According to r2SCAN+rVV10, planar-constrained hexagonal h-AlN with 8.33% of the cations replaced by Ca and 8.33% by Ti (wz (0001) in-plane lattice, ε_∥ = +1%, 1 SQS, Al40Ca4Ti4N48) (remark: not checked against measurements) has a lattice constant a of 3.212 Å and a lattice constant c of 4.422 Å. According to rev-vdW-DF2//r2SCAN+rVV10, the reaction AsH3(g) + Cl* → AsH2* + HCl(g) (exchange with a surface group; the molecule's H atom bonds to the surface group's Cl atom, and the rest of the molecule stays on the surface) at a surface Ga atom on otherwise adsorbate-free GaSb(110) surface (neighbouring Sb atom carrying H, lateral cell area 1.58 nm²) (remark: not checked against measurements) has an adsorption energy before reaction (negative if bound) of -0.61 eV, a reaction energy (from the separated reactants to the separated products) of 0.51 eV, a reaction energy (from the separated reactants to the adsorbed products, before desorption) of 0.05 eV and a desorption energy of the gaseous product of 0.46 eV. At the PBE0-D3(BJ)/SMD//B3LYP-D4 with no outer waters level, the aqueous conversion of [Cr(C2H8NO)(OH)(H2O)4]³⁺ (octahedral, quartet, ligand bound by 1 alcohol OH, protonated at amine N and coordinated alcohol O) to [Cr(C2H7NO)(H2O)5]³⁺ (octahedral, quartet, ligand bound by 1 alcohol O, protonated at amine N) (balanced by liquid water; ligand, in any protonation state: ethanolamine) (remark: not checked against measurements) shows a standard Gibbs energy change at 25 °C of -0.1 kJ/mol. At the r2SCAN+rVV10//rev-vdW-DF2 level, the reaction Co(acac)2* → Co(acac)* + acac* on Co/Si-terminated CoSi2(110) (acac: acetylacetonate) (remark: the same calculation in rev-vdW-DF2 missed its lab check; may be bound too weakly, as this method favours another spin) shows an activation barrier from the adsorbed reactant of 0.51 eV and an energy of the transition state relative to the gas-phase reactant of -2.73 eV. At the harmonic transition-state theory on RPBE//rev-vdW-DF2 level, the reaction Ru(cymene)(chd)* + O* → Ru(cymene)* + cyclo[CH(O)CH2CH2CHCHCH]* on Ru(10-15) precovered with 5.9 O per nm² (1.69 nm² cell, chd: 1,3-cyclohexadiene, cymene: p-cymene) (remark: the layer rearranges into a higher form than its reference, and a lower one may exist; an adsorbate's ring lies on the surface, and has nearly left its metal; an adsorbed state may be short-lived; it may split as it lands; the barrier may be far too high, as the path may not begin at the reactant's lowest pose; the search may have missed a lower arrangement of the layer; a lower path, on which other bonds change too, may exist; an earlier saddle may be higher; may be too fast, as any rise to the separated fragments isn't counted) shows a log10 of the forward rate constant in s⁻¹ (200 °C, per site at unit coverages) of 5.9, a log10 of the forward rate constant in s⁻¹ (300 °C, per site at unit coverages) of 7.5 and a log10 of the forward rate constant in s⁻¹ (400 °C, per site at unit coverages) of 8.6. At the HISS level, O vacancy with added N near the amorphous ZrO2/amorphous SiO2 interface (0.3 Å into the a-ZrO2 from interface 1) (remark: one site in one model; not checked against measurements) shows a binding energy (positive if bound) relative to a free N atom (charge +1 before and after) of 4.06 eV, a binding energy (positive if bound) relative to a free N atom (charge 0 before and after) of 4.91 eV and a binding energy (positive if bound) relative to a free N atom (Fermi level at the CBM of amorphous ZrO2) of 8.42 eV. At the RPBE//rev-vdW-DF2 level, the reaction HCl* → Cl* + H* on Si-terminated NbSi2(10-12) precovered with 9.1 Cl per nm² (1.53 nm² cell) (remark: not checked against measurements; the surface itself rearranges; the layer rearranges into a lower form than its reference; the layer rearranges into a higher form than its reference, and a lower one may exist; the layer has a lower arrangement that the search missed; the search may have missed a lower arrangement of the layer; may include a further rebuilding of the surface) shows a reaction energy (each species adsorbed separately) of -0.91 eV. According to rev-vdW-DF2, an ordered monolayer of the aminosilane C15H36N2Si (O-H* + R-SiMe2(NMe2) → O-SiMe2R* + HNMe2, R = 11-aminoundecyl) on hydroxyl-covered (0001) plane of α-phase Al2O3 with 15.3 × 10¹⁴ bridging OH groups per cm² (coverage 2.04 molecules nm⁻², 2 per surface cell) (remark: this kind of calculation missed its lab check) has a monolayer thickness (from the uncoated surface's top atom to the molecules', not counting H) of 9.5 Å. At the HSE level, Ir(Ga) in zinc blende gallium arsenide (charge +1, spin 1/2, about C3v symmetry, nucleus: Ir with 4 As at 2.38 to 2.40 Å, part of the defect and with the most spin) (remark: sensitive to the k-mesh) shows a net spin on the atom (in its Voronoi cell) of 0.439 electrons, a net s spin on the atom (in its PAW sphere) of 0.019 electrons, a net p spin on the atom (in its PAW sphere) of 0.015 electrons, a net d spin on the atom (in its PAW sphere) of 0.314 electrons and a net f spin on the atom (in its PAW sphere) of -0.001 electrons. At the HSE06 on r2SCAN geometries level, an H atom (neighbours Ga at 1.65 Å (which has 3 O), Zn at 1.81 Å (3 O); nearest O at 2.81 and 2.81 Å) at an O vacancy holding one H (charge +1; as H on metal; the missing O was bonded to 1 Ga and 2 Zn; nearest metals Ga at 1.8 Å, Zn at 2.1 Å, Zn at 2.8 Å, Zn at 3.2 Å and Zn at 3.3 Å) in amorphous indium gallium zinc oxide with an atomic ratio of In:Ga:Zn = 1:1:4 (remark: such values missed their lab check, which had only other elements; a learned potential made the glass) shows a quadrupole coupling C_Q of ²H of 0.067 MHz and a field-gradient asymmetry η of 0.31. At the PBEsol ΔSCF on r2SCAN+rVV10 geometries level, a Cl atom (bonded to Ti) of intact adsorbed TiCl4 on clean (-111) face of ZrO2 in the monoclinic phase (coverage = 0.75/nm2) (remark: its lab check passed, but had no case like this) shows a core-level Cl 2p3/2 binding energy (from the vacuum level of the adsorbate-free surface, calibrated to one measured line) of 204.17 eV. According to HISS, an O dangling bond (backed by three Hf) with F in place of the O near the interface of amorphous HfO2 on monolayer MoS2 (2.0 Å into the amorphous HfO2 from interface 1) (remark: one site in one model; not checked against measurements) has a passivation reaction energy (negative if exothermic) exchanging atoms with F2 molecules and O2 molecules (Fermi level at mid-gap of monolayer MoS2) of -2.50 eV. According to PBEsol on HSE06 geometries, Lu on Hf's site next to a vacancy of O in monoclinic HfO2 (space group P21/c) (charge 0, spin 1/2, on the O site with 3 Hf at a mean 2.08 Å, about C1 symmetry, nucleus: Lu with 6 O at 2.13 to 2.27 Å, part of the defect, 4.05 Å from the atom with the most spin) has a net spin on the atom (in its Voronoi cell) of 0.155 electrons. At the r2SCAN+rVV10 level, aniline adsorbed on bare zinc-blende ZnS(110) (adsorbed as the whole molecule, 0.82 per square nanometre) shows a deformation energy of the surface of 0.32 eV, a deformation energy of the adsorbate of 0.05 eV, an interaction energy of the deformed adsorbate and surface of -1.69 eV and a nonlocal dispersion term of the adsorption energy of -0.38 eV. At the GGA-PBEsol level, randomly placed Nb atoms on W sites in W (space group Im-3m) (6.0 per 100 lattice sites) shows a root-mean-square displacement of the atoms from their lattice sites of 0.01 Å and a largest principal strain against the perfect crystal at equal volume (in any cell, uncertain by up to 2 points) of 0.1 %. According to binary-encounter-Bethe (BEB) theory on G0W0 levels//ωB97X-D3(BJ), gaseous SnH2(NMe3) (name: dihydrido(trimethylamine)tin) (remark: not checked against measurements) has a total electron-impact ionization cross section at 8 eV of 0.223 Å², a total electron-impact ionization cross section at 10 eV of 1.16 Å², a total electron-impact ionization cross section at 12 eV of 2.49 Å², a total electron-impact ionization cross section at 15 eV of 4.42 Å², a total electron-impact ionization cross section at 20 eV of 8.29 Å² and a total electron-impact ionization cross section at 30 eV of 13.4 Å². At the r2SCAN molecular dynamics level, one impact of a neutral 25 eV Ar atom on F-exchanged α-quartz SiO2(0001) (9.7 geminal silanols per nm², 9.7 OH→F exchanges per nm²) (normal incidence, aim point 0.1 Å from the highest-lying Si, line–atom distances 0.91 Å (F, 1.3 Å above top) and 0.10 Å (Si, at top), 0 K slab) (remark: the total energy wasn't well conserved; one trajectory, not a mean) shows a kinetic energy of the atoms that stay (at the run's end, after 414 fs) of 5.45 eV, a gain in potential energy (at the run's end, after 414 fs) of 5.46 eV and an energy carried off by the damping that stands for the surrounding solid (at the run's end, after 414 fs) of 14.27 eV. According to CCSD(T)//ωB97X-D3(BJ), the gas-phase dissociative ionization e⁻ + Ru(MeCp)(NH2) → Ru(MeCp) + NH2⁺ + 2 e⁻ (remark: not checked against measurements; some of this molecule's thresholds have a large triples correction) has a thermochemical threshold energy at 0 K of 15.29 eV. At the r2SCAN on r2SCAN+rVV10 geometries level, a C atom (in CO; bonded to O, and to Al of the surface) of the adsorbed product of the step CoCp(CO)2 → Co(C5H5)(CO)* + CO* on bare Al(111) slab (coverage = 0.91/nm2) (remark: the product may have lower forms) shows a Bader charge of C (ground state) of 0.59 e, a Bader charge of C (with the core hole, counting its charge) of -0.08 e and an adsorbate's gain of Bader electrons with the core hole (which overstates the charge transfer) of 1.12. At the optB88-vdW//rev-vdW-DF2 level, the reaction SiCl* + H* → HCl* + Si* on Si/Ti-terminated Ti5Si3(0001) (remark: the same calculation in rev-vdW-DF2 missed its lab check; the program warned about an electronic state; only an estimate, as no saddle converged) shows an activation barrier from the separately adsorbed reactants of 2.27 eV. According to PBE0-D3(BJ)//ωB97X-D3(BJ), the gas-phase formation of SiH(CH2CH3)2(CH3) and Zn(C2H5)(CH3) from SiH(CH2CH3)(CH3)2 and Zn(C2H5)2 via ligand exchange (remark: not checked against measurements) has a reaction enthalpy at 298 K of -9.4 kJ/mol. According to harmonic transition-state theory on r2SCAN+rVV10//rev-vdW-DF2, the reaction IrCp(CO)2* → Ir(CO)2* + (Cp)* on Ir(111) precovered with 5.6 NH per nm² (1.61 nm² of surface per periodic cell) (remark: the same calculation in rev-vdW-DF2 missed its lab check on clean surfaces' barriers; the layer has a lower arrangement that the search missed; the barrier may be too high, as the path starts above the reactants' lowest state; counts from the reactant's rearranged layer; the top may be too high, as its layer is in a higher form than the reactant's; the search may have missed a lower arrangement of the layer; no saddle was found on the path; may be too fast, as any rise to the separated fragments isn't counted) has a log10 of the reaction probability per collision from the gas (300 °C, if the layer doesn't block it) of -3.9. At the RPBE at r2SCAN's lattice level, the Al(La)–Sr(La) center in hexagonal lanthana (space group P-3m1) (charge -1, C1 but nearly Cs symmetry, local vibrational mode: the 2nd highest of 4, mostly of atoms other than the defect's Al) (remark: its lab check passed, but had no case like this) shows a harmonic wavenumber of 643 cm-1. At the PBEsol ΔSCF on r2SCAN+rVV10 geometries level, an N atom (bonded to H and 2 C, and to Ge of the surface) of intact adsorbed HNMe2 on p(2×2) asymmetric-dimer reconstruction of clean Ge(100) (coverage = 0.78/nm2) shows a core-level N 1s binding energy (from the vacuum level of the adsorbate-free surface, calibrated to one measured line) of 405.66 eV. According to DD-RSH-CAM, C(S) in ordered ZnSe0.25S0.75 (space group P-43m) (ordered alloy) has a distance from the C atom to its nearest neighbour, Zn (charge 0) of 2.13 Å, a displacement of the C atom from the lattice site (charge 0) of 0.01 Å, a distance from the C atom to its nearest neighbour, Zn (charge -1) of 2.02 Å, a displacement of the C atom from the lattice site (charge -1) of 0.01 Å, a distance from the C atom to its nearest neighbour, Zn (charge -2) of 1.95 Å and a displacement of the C atom from the lattice site (charge -2) of 0.00 Å. According to HSE06 on r2SCAN geometries, a Zn atom (neighbours O at 1.87, 1.92, 1.94 and 2.46 Å; nearest metal Ga at 2.82 Å; 2.81 Å from the defect) at interstitial H (charge +1; as a hydroxyl; nearest metals Ga at 2.3 Å, Ga at 2.5 Å, Ga at 2.5 Å, Ga at 2.7 Å and Zn at 2.8 Å) in amorphous Ga-Zn-O with Ga:Zn = 2:1 (remark: such values missed their lab check; a learned potential made the glass; includes a lasting rearrangement of the glass) has a quadrupole coupling C_Q of ⁶⁷Zn of 43.7 MHz and a field-gradient asymmetry η of 0.60. According to LDA + Kubo-Greenwood on PBEsol geometries, randomly distributed substitutional Mo on Rh sites in rhodium metal (space group Fm-3m) (N_defects/N_sites = 2.9/100, static ions, directional average) has a residual resistivity of 6.1 μΩ cm and a residual resistivity per defect concentration of 2.1 μΩ cm per % of sites. At the HSE06-D3(BJ)//r2SCAN+rVV10 level, the reaction Al(OiPr)* + F* + iPrOH(g) → Al(OiPr)2* + HF(g) at a top Al atom (originally bonded to 6 F) on α-AlF3(01-12), six-coordinated site (simulation cell with a 1.92 nm² cross-section parallel to the surface) (remark: not checked against measurements; a state may be metastable) shows a reaction energy of the ligand's uptake of 0.45 eV. At the r2SCAN + Landauer transport level, RuAl (CsCl prototype) with Ru replaced by W at the Σ5 [001](210) STGB (2.51 at/nm² of solute) (remark: this method missed its lab check on pure metals' clean boundaries; the solute changed the boundary's structure; may not be converged) shows a specific resistance added to the clean boundary's of 1.26 fΩ m², a specific resistance of 3.06 fΩ m², a mean electron reflection probability of 80.4 % and a Landauer conductance per area of 0.2624 ×10¹⁵ S/m². According to r2SCAN+rVV10, zinc blende Zn0.67Mg0.33O doped with Zr on 4.17% of cation sites, charge-compensated by cation vacancies on 4.17% of cation sites (zero stress, one Zn28Mg16Zr2O48 special quasirandom structure (SQS)) has a mean Bader charge of Zn of 1.26 e, a mean Bader charge of Mg of 1.73 e, a mean Bader charge of Zr of 2.59 e and a mean Bader charge of O of -1.42 e. According to HSE, Hf(Mg) in B1 magnesium oxide (total magnetization (μB): 0 for q = +2, 1 for q = +1) has a mass-weighted displacement ΔQ between the charge states (+2/+1) of 1.12 amu^½ Å and a largest displacement of an atom between the charge states (+2/+1) of 0.11 Å. According to r²SCAN, Co(Y) in rhombohedral yttrium oxyfluoride (space group R-3m) (remark: this charge state isn't settled) has a distance from the Co atom to its nearest neighbour, O (charge +3) of 1.75 Å and a displacement of the Co atom from the lattice site (charge +3) of 0.69 Å.